Calculated properties

| crystal | system | functional | remark | result |
|---|---|---|---|---|
| gaseous SiH2(py) | name: dihydrido(pyridine)silicon | G0W0@ωB97X-D3(BJ)//ωB97X-D3(BJ) | not checked against measurements | BE of occupied level 14 (levels counted from the highest, degeneracies grouped) 21.6 eV; BE of occupied level 15 (levels counted from the highest, degeneracies grouped) 25.2 eV; BE of occupied level 16 (levels counted from the highest, degeneracies grouped) 26.2 eV; BE of occupied level 17 (levels counted from the highest, degeneracies grouped) 30.4 eV |
| gaseous Mg(OH)(acac) | name: (acetylacetonato)(hydroxo)magnesium | G0W0@ωB97X-D3(BJ)//ωB97X-D3(BJ) | not checked against measurements | BE of occupied level 14 (levels counted from the highest, degeneracies grouped) 16.5 eV; BE of occupied level 15 (levels counted from the highest, degeneracies grouped) 16.8 eV; BE of occupied level 16 (levels counted from the highest, degeneracies grouped) 18.1 eV; BE of occupied level 17 (levels counted from the highest, degeneracies grouped) 19.6 eV; BE of occupied level 18 (levels counted from the highest, degeneracies grouped) 22.9 eV; BE of occupied level 19 (levels counted from the highest, degeneracies grouped) 24.2 eV |